Calculated properties

Formula, Space group, Case, Functional, Computed band-gap energy [eV], measured
C4N6, "Cmce, no. 64", external pressure of 2 GPa, CAM-B3LYP, 6.20, -
InP, "Cmc21, no. 36", -, hybrid DFT (HSE06), 1.44, InP (phase not stated): band gap 1.35 eV (p-type layer)
In3Ga2Al2P7, "I-4m2, no. 119", -, DD-PBE0+SOC, 1.91, -
MgPt5P, "P4/mmm, no. 123", -, HSEsol, 0.00, -
CSi9, I-4, -, DD-r2SCANH, 1.28, -
ordered Hf0.25Ti0.75N, "Pmm2, no. 25", -, hybrid DFT (HSE06), 0.00, -
Hf2PdSi2, "Immm, no. 71", external pressure of 3 GPa, hybrid DFT (HSE06), 0.00, -
ordered CaHg0.5Zn0.5Te2, "R3m, no. 160", -, DD-r2SCANH, 1.68, -
LiZnNO4, "I-4, no. 82", -, DFT (r2SCAN), 4.98, -
LaAlPAs, "R3m, no. 160", -, hybrid DFT (HSE06), 1.90, -
Sc2HfAg, "P4/mmm, no. 123", -, hybrid DFT (HSE06), 0.00, -
In3Al2AsSb4, R3m, -, B1WC, 0.35, -
GeSi5, "I-4m2, no. 119", external pressure of 1 GPa, GFN1-xTB (tight binding), 0.45, -
rock-salt LaP, Fm-3m, -, hybrid DFT (HSE06), 0.17, -
CaAg2SnSe4, I-4, -, evGW0@r2SCAN, 1.63, -
NiCo2Si2, "P3m1, no. 156", -, hybrid DFT (HSE06), 0.00, -
HfRuI4Br2, "C2/m, no. 12", -, rVV10, 1.00, -
MgZrMn4, "F-43m, no. 216", -, PBEsol+DMFT, 0.00, -
K2PtS2, Immm, -, HSE06@PBE, 2.36, -
BGa3P3Sb, "P3m1, no. 156", -, hybrid DFT (HSE06), 0.00, -
Ga2Te3, "I41md, no. 109", +1.5% biaxial strain parallel to (001), optPBE-vdW, 0.96, "unstrained Ga2Te3 (sphalerite type, F-43m): band gap 1.1 eV"
Pt2Cd, "P-3m1, no. 164", in the Pt2Ag lattice, HSE12, 0.00, -
Cu3Ni, "P63/mmc, no. 194", in the Cu3Al lattice, PBEsol+DMFT, 0.00, "unstrained Cu0.75Ni0.25 (alloy, Fm-3m): band gap 0 eV (metallic, no gap)"
HfOSe, P4/nmm, on the lattice of HfOS, GLLB-SC, 1.19, -